Y5Cd4Al [P4/mmm], (215) surface
functional: r2SCAN
work function: 3.31 eV

MoNb₆Ru [R3̄m, #166], (101̄0) surface
functional: r2SCAN+rVV10
work function: 3.91 eV

La2NiSb [Pnma], (001) surface
functional: r2SCAN
work function: 2.77 eV

Al₂B₂CoMn₂ [Cmmm, #65], (1 5 0) surface
functional: r2SCAN
work function: 5.09 eV

Sc5O [C2/c], (110) surface
functional: r2SCAN
work function: 3.50 eV

Ca₂LaRh [Cmcm, #63], (0 2 1) surface
functional: r2SCAN
work function: 2.67 eV

MgPRu₂ [Cmcm, #63], (1 5 0) surface
functional: r2SCAN
work function: 4.20 eV

N₄ZnZr₆ [Cmcm, #63], (1 3 0) surface
functional: r2SCAN
work function: 3.19 eV

Ge₁₀Ir₄Y₅ [P4/mbm, #127], (1 1 0) surface
functional: r2SCAN
work function: 3.48 eV

LiTiO2 [I41/amd], (100) surface
functional: r2SCAN
work function: 2.11 eV

Cu₄Ge₄Sr₃ [Immm, #71], (1 1 4) surface
functional: r2SCAN
work function: 3.46 eV

MnPd₄ [I4/m, #87], (0 0 1) surface
functional: r2SCAN
work function: 4.74 eV